DFT results

[DFT-PBEsol] TiO2 with a rutile-type crystal structure, (110) film strained 25% of the way to the lattice of WO2, space group Imma, the ideal rutile cell's axes a ≤ b, single domain at 0 K and fixed strain (remark: the same calculation in r2SCAN+rVV10 missed its lab check; undoped rutile TiO2 comes out much too soft): smallest eigenvalue of the static dielectric tensor = 133, middle eigenvalue of the static dielectric tensor = 170, largest eigenvalue of the static dielectric tensor = 318
[harmonic transition-state theory on RPBE//rev-vdW-DF2] reaction Al(Me-amd)(C2H5)2* → Al(C2H5)2* + Me-amd* on Al-terminated θ-CuAl2(001), Me-amd: N,N'-dimethylacetamidinate (remark: a lower path, on which other bonds change too, may exist; DFT didn't follow the whole path): log10(kf/s⁻¹) at 200 °C = 0.6, log10(kf/s⁻¹) at 300 °C = 2.9, log10(kf/s⁻¹) at 400 °C = 4.5, log10 of the reverse reaction rate per site in s⁻¹ at unit coverages and 300 °C = -0.9, log10 of the reaction probability per gas-surface collision at 300 °C = -20.2
[r²SCAN+rVV10] pseudomorphic Re film on Au(100), 1 monolayer: work function Φ = 5.34 eV, shortest bond from the contact layer to a substrate Au atom = 2.76 Å, atoms-in-molecules (AIM) charge per atom of the first layer = 0.29 e, top-layer spin magnetic moment per atom (Hirshfeld, absolute value) = 0.90 Bohr magnetons, surface d-band center vs. EF, top layer = -0.84 eV
[DFT (r2SCAN)] amorphous In-Zn oxide (In:Zn = 1:1), O atom (bonded to 2 In and 2 Zn; 3.15 Å from the defect) at an O vacancy holding two H (charge +2; as one H on metal and a hydroxyl; the missing O was bonded to 4 In; nearest metals In at 2.0 Å, In at 2.1 Å, In at 2.4 Å, In at 2.6 Å and In at 3.5 Å) (remark: not checked against measurements; a learned potential made the glass; without the cell's charged background, about 0.2 eV higher per unit of positive charge; with the core hole its sign may differ): initial-state O 1s binding energy relative to the average for oxygen in the defect-free film = 0.37 eV, initial-state oxygen 1s core-electron binding energy minus that of the same atom without the defect = 0.12 eV
[r²SCAN+rVV10//rev-vdW-DF2] the reaction CH3N(CH2)CH2C(CH3)(O)O* → CH3N(CH2)CH2* + CH3C(O)O* on Cu(111) (remark: not checked against measurements): reaction energy with each species adsorbed separately = -0.34 eV
[G₀W₀@r²SCAN + r²SCAN relaxation energies] cubic magnesium oxide (space group Fm-3m, cubic), Ti on the Mg site (Ti_Mg) (remark: less sure for a partly filled d or f shell; the host's gap may be too narrow; not converged with the cell's size; not checked against measurements): (2+/+) CTL above the VBM = 3.75 eV
[LAK on r²SCAN geometries] amorphous In-Ga-Zn oxide (In:Ga:Zn = 5:1:6), O atom (neighbours Ga at 1.80 Å (which has 3 O), Zn at 2.08 Å (5 O), Zn at 2.13 Å (4 O); 2.07 Å from the defect) at an O vacancy (charge +1; the missing O was bonded to 1 In, 1 Ga and 2 Zn; nearest metals Ga at 1.6 Å, In at 2.1 Å, Zn at 2.2 Å, Zn at 2.9 Å and Zn at 2.9 Å) (remark: a learned potential made the glass; it may ionize in a larger cell; this form is never the stable one in HSE06): s-projected atomic spin population (PAW sphere) = 0.005 electrons, l = 1 projected spin population in the atom's PAW augmentation sphere = 0.088 electrons
[ωB97M-V/SMD//B3LYP-D4 with no outer waters and a literature proton hydration energy] aqueous equilibrium [Fe(C2H7NO)(H2O)5]³⁺ ⇌ [Fe(C2H6NO)(H2O)4]²⁺ + H2O + H⁺, ligand, in any protonation state: ethanolamine (remark: this method missed its lab check; the method's mean absolute error on like measurements is 4.1 log units): acid dissociation constant (pKa) at 25 °C = -3.7, standard Gibbs free energy of reaction at 25 °C = -21.1 kJ mol⁻¹
[DFT (LDA)] wurtzite Al0.75Sc0.25N with Hf on 2.08% of the cation sites and C on 2.08% of the anion sites, stress-free, one quasi-random Al35Sc12HfCN47 cell, single domain (remark: not checked against measurements): C11 = 323 GPa, C12 = 157 GPa, C13 = 137 GPa, C33 = 215 GPa, C44 = 103 GPa
[LDA on r²SCAN+rVV10 geometries] a proton bound to O at the 180° domain wall on (010) in polar orthorhombic (Pca21) Hf0.5Zr0.5O2, with the tetragonal pattern reversed and the polar layers in register, which is locally Pbca, cations ordered in planes that alternate along c, charge +1, defect at (0.25, 0.25, 0.25) of the non-polar parent's cell, 4-fold O site, one defect per 53 Å² of wall, wall moving with oxygen crossing the cation plane (remark: not checked against measurements): clean-wall barrier for an equal wall area = 0.766 eV
[harmonic transition-state theory on rev-vdW-DF2] loss of one H atom from adsorbed AlHCl to the Ir(111) surface, leaving AlCl* and H* (remark: this method missed its lab check on barriers): log10 of the reverse reaction rate per site in s⁻¹ at unit coverages and 300 °C = 12.7
[DFT (r2SCAN)] a-InGaZnO (In:Ga:Zn = 1:1:4), Zn atom (bonded to 4 O at 1.93 to 2.13 Å), pristine structure from quench run 1 (remark: such values missed their lab check; a learned potential made the glass): ⁶⁷Zn quadrupolar coupling constant C_Q = -20.8 MHz, EFG asymmetry parameter η = 0.76
[r²SCAN ΔSCF] amorphous indium gallium oxide with an atomic In:Ga ratio of 2:1, O atom (neighbours Ga at 1.87 Å (which has 5 O), Ga at 1.99 Å (5 O), In at 2.08 Å (6 O); 2.54 Å from the defect) at interstitial H (charge -1; as H on metal; nearest metals In at 1.9 Å, In at 1.9 Å, Ga at 2.5 Å, Ga at 2.6 Å and In at 3.2 Å) (remark: not checked against measurements; a learned potential made the glass; usually not the lowest form at this charge; includes a lasting rearrangement of the glass; without the cell's charged background, about 0.2 eV higher per unit of positive charge): ΔBE(O 1s) relative to the O mean in the defect-free film = -0.49 eV
[r²SCAN + a Boltzmann size-effect model] B19 AuCd (space group Pmma), (111) top surface, current along [1-10], single crystal with fully diffuse surfaces (remark: not checked against measurements; its bulk resistivity comes from a calculation that missed its lab check): square-wire resistivity at 295 K and 5 nm linewidth = 23.1 uOhm cm, square-wire resistivity at 295 K and 10 nm linewidth = 15.2 uOhm cm, square-wire resistivity at 295 K and 20 nm linewidth = 11.1 uOhm cm
[r²SCAN+rVV10] w-Al0.67Sc0.33N with 4.17% As on the anion sublattice, σ = 0, single SQS configuration, Al32Sc16N46As2: effective coordination number of As = 4.7, average bond length lav of As = 2.427 Å
[PBE0-D3(BJ)//ωB97X-D3(BJ)] HCOF → FCO + H (gas phase) (remark: not checked against measurements): bond dissociation energy at 0 K = 4.17 eV
[transition-state theory on r²SCAN+rVV10] clean Si(001)-(2×1) with one top-layer Ga neighbour that is not bonded to the reaction site, at the nearest like site, reaction Si2H6(g) → Si2H5* + H* (dissociative adsorption) at the two atoms of one dimer (bare Si and bare Si), surface cell area 2.36 nm² (remark: this method missed its lab check on barriers): common logarithm of the rate constant in s⁻¹ for the adsorbed reactant to cross the barrier at 800 °C = 10.7, common logarithm of the rate constant in s⁻¹ for the adsorbed reactant to cross the barrier at 1000 °C = 10.8
[scalar-relativistic ωB97M-V] Be–W pair (neutral atoms, isolated), lowest electronic state found, unrestricted calculation (remark: unlike r2SCAN's): Nα − Nβ at R = 0.25 Å = 2, Nα − Nβ at R = 0.3 Å = 2, Nα − Nβ at R = 0.35 Å = 2
[HISS] a Ga dangling bond (backed by three N) near the interface of SiO2 on GaN(1-100), 0.7 Å into the GaN from interface 2, total charge 0, reaction: Ga• + H2 → Ga-H + H (remark: one path at one site in one model; a doubtful saddle; no saddle lies above both ends; not checked against measurements): activation barrier in the forward direction = 1.08 eV, reverse barrier = 0.00 eV
[B2GP-PLYP-D3(BJ)//ωB97X-D3(BJ)] gaseous IrMeF2⁺, quartet, cation of: difluoro(methyl)iridium (remark: the doublet is spin-contaminated, so the true gap may differ much): change in electronic energy from quartet to doublet = 0.43 eV
[r²SCAN+rVV10] H2S on hydroxylated monoclinic HfO2(-111) with 2.3 terminal and 2.3 bridging OH per nm², adsorbed without dissociation, 0.76/nm²: shortest S(adsorbate)-Hf(surface) bond length = 2.82 Å, shortest hydrogen bond donated by the adsorbate's S-H group, H···O distance = 1.68 Å, largest adsorption-induced change in S-H bond length = 0.064 Å
[transition-state theory on r²SCAN+rVV10] amorphous Si3N4 with 4.3 NH2 and 4.3 NH per 100 Å² of surface, reaction N-H* + Ti(NMe2)4 → N-Ti(NMe2)3* + HNMe2 (Ti(NMe2)4 = tetrakis(dimethylamido)titanium) at a full inhibitor layer of acetic acid (bound by AcOH + NH2* → C2H3O2* + NH3; 4.3 per nm²), less one molecule per cell,, 10 Pa gas pressure, 1.16 nm² cell (remark: not checked against measurements; from a constrained structure, not a true saddle; its edge-sharing tetrahedra may be unusually reactive; one patch of a glass that a learned potential made; the slab has a lower form; with estimated vibrations): Arrhenius parameter Ea for the rate constant from the adsorbed state at 250 °C = 0.88 eV, lg(A/s⁻¹) for the forward reaction of the adsorbed reactant, T = 250 °C = 10.9, log k (base 10, k in s⁻¹) for the surface reaction from the adsorbed state at 250 °C = 2.4, log10 of the rate constant of the reverse reaction in s⁻¹ at 250 °C = 9.5, log10 of the reactive uptake coefficient at 250 °C = -9.1
[r²SCAN+rVV10] TiBr4 on fluorinated α-Al2O3(0001), bridging F density 15.3 × 10¹⁴ cm⁻², adsorbed without dissociation, 0.73/nm²: deformation energy of the substrate = 0.00 eV, distortion energy of the adsorbate, E_dist,ads = 0.00 eV, ΔE_int of the deformed adsorbate and slab = -0.38 eV, nonlocal correlation contribution to the adsorption energy (dispersion) = -0.31 eV, ΔE_ZPE on adsorption = 0.01 eV, highest harmonic vibrational frequency of the adsorbate = 397 cm-1
[LDA on r²SCAN+rVV10 geometries] wurtzite ZnO, 180° domain wall, (10-10) wall plane, IDB* boundary on {10-10}, -1% equibiaxial strain ⊥ c (remark: not checked against measurements): areal energy density of the domain wall = 202 mJ/m², Peierls barrier of the domain wall per unit area = 297.0 mJ/m²